First-principles data

compound, symmetry, system, theory, result
BaYCuTe3, Cmcm, "(011) surface, ending in Cu over Te", r2SCAN+rVV10, occupied surface-state energy relative to the VBM 0.23 eV; directionally averaged tensile surface stress 0.8 N/m
wolframite TaInO4(11-1) surface, P2/c, O termination above O and O, DFT-r2SCAN, occupied surface-state energy relative to the VBM 0.39 eV; energy of the lowest unoccupied surface state below the CBM 0.23 eV; directionally averaged tensile surface stress 2.1 N/m
CuBiLa2S5(100) surface, Pnma, S termination above Bi, DFT-r2SCAN, occupied surface-state energy relative to the VBM 0.59 eV; directionally averaged tensile surface stress 0.2 N/m
rosiaite-type SrSb2O6(0001) surface, -, a half layer of Sr termination above 3 O, DFT-r2SCAN, occupied surface-state energy relative to the VBM 0.23 eV; directionally averaged tensile surface stress -1.1 N/m
orthorhombic Ta2CaO6(201) surface, -, 2 O termination above 2 O and Ca, DFT-r2SCAN, occupied surface-state energy relative to the VBM 0.65 eV; directionally averaged tensile surface stress 1.2 N/m
Al4BaSb2O12(101) surface, I4/m, Al termination above 2 O, DFT-r2SCAN, occupied surface-state energy relative to the VBM 0.45 eV; energy of the lowest unoccupied surface state below the CBM 0.75 eV; directionally averaged tensile surface stress -0.3 N/m
Mg5Ca2Si8O22F2(010) surface, C2/m, a half layer of O termination above Ca, DFT-r2SCAN, occupied surface-state energy relative to the VBM 0.85 eV; energy of the lowest unoccupied surface state below the CBM 0.48 eV; directionally averaged tensile surface stress 1.2 N/m
Ni3Zn2O8(110) surface, C2/m, O termination above O and Zn, r2SCAN+U, occupied surface-state energy relative to the VBM 0.27 eV; energy of the lowest unoccupied surface state below the CBM 0.26 eV; directionally averaged tensile surface stress 1.6 N/m
CuMgSe2O8(10-2) surface, P21/c, O termination above a half layer of Cu and O, DFT-r2SCAN, occupied surface-state energy relative to the VBM 0.18 eV; energy of the lowest unoccupied surface state below the CBM 0.21 eV; directionally averaged tensile surface stress 0.4 N/m
N2H8VOF4(110) surface, Pna21, H (out of NH2O) termination above NHO (out of NH2O) and HF, r2SCAN+U+rVV10, occupied surface-state energy relative to the VBM 0.58 eV; energy of the lowest unoccupied surface state below the CBM 0.20 eV; directionally averaged tensile surface stress 0.1 N/m
YScGeO5, C2/c, "(110) surface, ending in O over YGeO", DFT-r2SCAN, occupied surface-state energy relative to the VBM 0.12 eV; directionally averaged tensile surface stress 1.2 N/m
SrO2(10-1) surface, C2/c, O termination above Sr, DFT-r2SCAN, occupied surface-state energy relative to the VBM 0.14 eV; directionally averaged tensile surface stress 1.2 N/m